Simulation summary

HSE06 on r²SCAN+rVV10 geometries predicts that layered hexagonal GaN doped with 16.7 cat% In, held flat (in-plane lattice fixed to that of wurtzite (0001) at +2% biaxial strain, one Ga$_{40}$In$_8$N$_{48}$ special quasirandom structure) (remark: this method missed its lab check) has a theoretical electronic band gap (counting any defect levels) of 2.5 eV.
DD-PBE0 on HSE06 geometries gives substitutional S on the O site paired with a Cu interstitial defect in monoclinic hafnium dioxide [No. 14] (q = +2, S = 1/2, 3-fold coordinated O site with a mean Hf–O distance of 2.08 Å, approximate C1 symmetry) a sum of Cu atomic spin populations of 0.55 electrons, a sum of Hf atomic spin populations of -0.01 electrons, a sum of O atomic spin populations of 0.32 electrons and a sum of S atomic spin populations of 0.14 electrons.
r²SCAN+rVV10 with HSE06 band edges predicts that a Mn interstitial defect in cubic ordered In$_{0.75}$Al$_{0.25}$As [No. 215] (ordered alloy) (remark: a lower state may be missing; a further charge may be stable) has an upper limit of the stable charge-state range of 2 e and a minimum stable charge state of 1 e.
r²SCAN predicts that interstitial Al in wurtzite aluminium nitride [No. 186] (net spin moment: 0 μB for charge +1, 1 μB for charge 0) (remark: such values missed their lab check) has an E$_{rel}$ (q = +1, from the q = 0 geometry) of 0.98 eV, a S (q = +1, from the q = 0 geometry) of 26, a ħΩ (charge +1, +1/0 configuration coordinate) of 33 meV, a ħΩ (charge 0, +1/0 configuration coordinate) of 37 meV and a spectral width of the emission at T = 0 K (h⁺ capture, initial q = 0) of 0.49 eV.
r²SCAN+rVV10 gives the TiN/o-Hf$_{0.5}$Zr$_{0.5}$O$_2$/TiN stack in short circuit ((001)-oriented Pca2_1 film, Ti-terminated (111) electrodes) (8 cation planes thick, ordered alloy, rock-salt TiN strained to fit the film, abrupt single-domain model, polarization counted from cubic fluorite, with Y in place of all the outermost cations and 1/2 O removed for each outermost cation at its top interface, polarized away from the top interface) (remark: not checked against measurements; the film became distorted at an interface) an internal electric field along the film normal (positive along the polarization) of -8.3 MV/cm.
rev-vdW-DF2 predicts that atomic I adsorbed on Ru(0001) precovered with 0.6 cymene per nm² (1.59 nm² cell, cymene: p-cymene) has a nearest-neighbour I_ads–Ru_surf distance of 2.73 angstrom.
r²SCAN-D4/SMD//B3LYP-D4 predicts that the aqueous TaO(OH)$_2$-OTaO(OH)$_2$ + F⁻ reaction (Ta–O cleavage, Ta$_2$O$_5$ cluster model) (1 M etchant, 2 more waters treated explicitly, bond from the metal to the incoming group forms first) (remark: this method missed its lab check; in ωB97M-V/SMD it lies below a neighboring minimum, so is no barrier from that side; includes the metal's uptake of water; the metal may hold too few waters; forms with a further bridge, which can be much lower, were left out) has a Gibbs energy of the Ta–O cleavage transition state (TS2) at 25 °C measured from the reactants at infinite separation of -57.3 kJ/mol.
HSE06 predicts that Ca on Ga's site in wurtzite GaN [P63mc] (charge 0, spin 1/2, about Cs symmetry, nucleus: Ga with 4 N at 1.93 to 1.95 Å, 4.67 Å from the atom with the most spin, mean of 2 alike) (remark: the isotropic part lacks core polarization) has a smallest-magnitude principal value of the ⁶⁹Ga hyperfine tensor of -0.06 MHz, a ⁶⁹Ga principal hyperfine coupling constant (second largest in magnitude) of -9.01 MHz and a principal value of A(⁶⁹Ga) with the greatest magnitude of -9.21 MHz.
B2GP-PLYP-D3(BJ)//ωB97X-D3(BJ) gives the gas-phase ion-pair formation e⁻ + ScCp2H → ScCp2⁺ + H⁻ + e⁻ (remark: not checked against measurements) a 0 K thermochemical threshold energy of 7.45 eV.
binary-encounter-Bethe (BEB) theory on G0W0 levels//ωB97X-D3(BJ) gives gaseous GeMe3(CH2Ph) (name: (benzyl)trimethylgermane) (remark: not checked against measurements) a total electron impact ionisation cross-section at 70 eV of 30.8 Å², a total electron impact ionisation cross-section at 100 eV of 29.5 Å², a total electron impact ionisation cross-section at 200 eV of 22.9 Å², a total electron impact ionisation cross-section at 500 eV of 13.2 Å² and a total electron impact ionisation cross-section at 1000 eV of 7.92 Å².
r²SCAN predicts that an O atom (bonded to 1 Ga and 2 Zn; to 1 Ga and 3 Zn without the defect; 2.72 Å from the defect) at an O vacancy (charge 0; the missing O was bonded to 2 Ga and 2 Zn; nearest metals Ga at 1.5 Å, Ga at 1.6 Å, Zn at 2.5 Å, Zn at 2.8 Å and Zn at 3.3 Å) in a-InGaZnO (In:Ga:Zn = 1:1:4) (remark: not checked against measurements; a learned potential made the glass; includes a lasting rearrangement of the glass; with the core hole its sign may differ) has an O 1s binding energy shift in the initial-state approximation, relative to the O mean in the pristine film of -0.07 eV and an initial-state O 1s core-level binding energy shift relative to the same atom in the defect-free structure of -0.04 eV.
r²SCAN gives Y,Ta:Hf$_{0.5}$Zr$_{0.5}$O$_2$, orthorhombic Pbcn, 6.25% Y + 6.25% Ta on cation sites (-2% biaxial strain relative to the polar phase's (001) plane, lowest-energy orientation for this phase, one Hf$_{14}$Zr$_{14}$Y$_2$Ta$_2$O$_{64}$ SQS cell) (remark: not checked against measurements) a ΔE relative to the polar Pca2_1 film of 4.2 meV per formula unit.
CCSD(T)//ωB97X-D3(BJ) gives dissociative electron attachment to gas-phase FeH(CO)$_3$ yielding H⁻ and Fe(CO)$_3$ (remark: not checked against measurements; some of this molecule's thresholds have a large triples correction; spin-contaminated) a 0 K thermochemical threshold energy of 1.99 eV.
r²SCAN+rVV10 gives the reaction Ge-Se + NH3 → Ge-NH2 + H-Se of one molecule with one Ge-Se bond in a-GeSe$_2$ (at the TS for cleavage of one typical Ge–Se bond (length 2.4 Å, Ge–Se–Ge angle 101°, Ge center bound to 4 Se, departing Se to 2 Ge)) (remark: a learned potential made the glass; the highest of 2 saddles; a higher saddle may lie on the way) an imaginary-mode wavenumber with the rest of the host held rigid of 159 cm-1, a distance between the attacked Ge and the leaving Se of 4.43 angstrom, a distance between the attacked Ge and the N of the molecule of 1.85 angstrom, a N(molecule)–H(transferred) distance of 2.25 angstrom and a distance between the leaving-group selenium and the transferring hydrogen of 1.48 angstrom.
r²SCAN predicts that substitutional N on the O site paired with a H interstitial defect in rutile tin(IV) oxide (charge 0, Cs symmetry, local vibrational mode: the highest of 4, mainly a stretch of N-H) has a mode frequency (harmonic) of 3371 cm-1, a harmonic frequency with the defect's H replaced by D of 2459 cm-1 and a harmonic vibrational frequency with the defect's ¹⁴N replaced by ¹⁵N of 3364 cm-1.
r²SCAN+rVV10 + transition-state theory with a kT/h prefactor gives a regular Si-O bond near the SiO$_2$/Si(001) interface (0.7 Å into the amorphous SiO2 from interface 1, total charge 0, reaction: among the atoms of Si-O + HF, a step that breaks F-H and forms Si-F and O-H) (remark: one path at one site in one model; a more direct path may be much lower; the reactants have a lower arrangement; not checked against measurements) a log₁₀ of the forward reaction rate (s⁻¹) including zero-point energy at 125 °C of 2.4 and a log₁₀ of the forward reaction rate (s⁻¹) including zero-point energy at 400 °C of 6.9.
rev-vdW-DF2 gives the band of the O-H stretch of hydrogen-bonded OH bonded to Si (one mode per cell) at the reacting site before the step O-MoOCl3* + H → O-MoOCl2* + HCl (earlier: MoOCl4 binds at O-H and loses Cl as HCl) on α-cristobalite SiO$_2$(101) surface with 4.9 single silanol groups per nm² (cell area 1.6 nm²) a mean internuclear distance r of the bonds taking part in the stretch of 0.979 angstrom.
harmonic transition-state theory on rev-vdW-DF2 gives Si$_2$H$_6$(a) → SiH$_3$SiH$_2$(a) + H(a) on Si-terminated t-MoSi$_2$(112) predosed to a coverage of 5.6 I atoms/nm² (surface cell area 1.24 nm²) (remark: this method missed its lab check on clean surfaces' barriers; the surface itself rearranges; the barrier may be far too high, as the path may not begin at the reactant's lowest pose; the layer rearranges into a higher form than its reference, and a lower one may exist; the search may have missed a lower arrangement of the layer) a log10 of the rate constant of the forward reaction in s⁻¹ at 200 °C of 3.6, a log10 of the rate constant of the forward reaction in s⁻¹ at 300 °C of 4.9 and a log10 of the rate constant of the forward reaction in s⁻¹ at 400 °C of 5.8.
PBEsol on r²SCAN+rVV10 geometries gives a wurtzite-type Al$_{0.67}$Sc$_{0.33}$N(0001) capacitor with Ti-terminated TiN(111) electrodes at zero bias (8 cation planes thick, ordered alloy with zigzag chains of the rarer cation, rock-salt TiN strained to fit the film, abrupt single-domain model, with Sc in place of all the outermost cations at its top interface, at the top electrode) (remark: the same calculation in r2SCAN+rVV10 missed its lab check; the electrode is strained by up to 5.6%; carriers spilled into the film in r2SCAN+rVV10, so barriers and fields reflect a pinned band edge, not the interface; includes any change in the interface's bonding) a ferroelectric modulation of the electron barrier height (polarisation away from minus towards the electrode) of -1.76 eV.
r²SCAN+rVV10 gives Zn_3/NH-TiN(111) (full NH layer on the next N sites) (best structure from the search, no reaction with the substrate) (remark: this method missed its lab check; an idealized termination) an average adatom–adatom binding energy per atom of the cluster, isolated-adatom reference (positive = attractive) of 0.20 eV, an energy to remove one atom from the cluster as an isolated adatom of 0.46 eV, an energy per metal atom referenced to the bulk phase of the metal of 1.28 eV and a binding energy per atom relative to free atoms (positive = bound) of 0.40 eV.
r²SCAN gives an atom of magnesium in place of silicon at the coincidence boundary between the Si-terminated (111) face of CoSi$_2$ and (0001)-oriented β-Si$_3$N$_4$ (on the most open Si position, 1 solute per 0.49 nm², 4:1 surface-cell ratio, 0° in-plane rotation, Si$_3$N$_4$ under -1.2% and -1.2% strain) (remark: not checked against measurements; an idealized interface, with no sites tried inside the Si3N4; depends on the coverage, as the cell is narrow) a ΔE$_{seg}$ from a substitutional site in bulk CoSi$_2$ (negative = attractive) of 0.02 eV.
r²SCAN-D4//ωB97X-D3(BJ) predicts that the initial complex of ZrHCl$_3$ with AlH$_3$ on the gas-phase ligand-exchange pathway to ZrH$_2$Cl$_2$ + AlH$_2$Cl (spin multiplicity 1) (remark: not checked against measurements) has a ΔH_298 with respect to the isolated reactants of -164.2 kJ/mol.
PBE0-D3(BJ)//ωB97X-D3(BJ) gives the gas-phase oxidative addition Pt(CH3)2(CO)2 + N2H4 → Pt(CH3)2(NH2)2(CO)2 (remark: the same calculation in ωB97M-V missed its lab check on transition metals' reaction enthalpies) an enthalpy change of the reaction at 298 K of 61.3 kJ/mol.
HSE06 ΔSCF on r²SCAN+rVV10 geometries gives a C atom (in C6H18N3Ta; bonded to 3 H and N; one of 6 alike) of the adsorbed product of the step O-H* + O-Ta(NMe2)4* → (O)2Ta(NMe2)3* + HNMe2 (earlier: Ta(NMe2)5 binds at O-H and loses NMe2 as HNMe2) on am-InGaZnO$_4$ with a surface OH concentration of 6.9 per nm² (surface coverage 0.86 nm⁻²) (remark: its lab check passed, but had no case like this; one small patch, and a learned potential made the glass; the surface is metastable, as it has a lower form; the product may have lower forms) a C 1s binding energy (referenced to the vacuum level of the adsorbate-free surface, calibrated to one measured line) of 291.12 eV.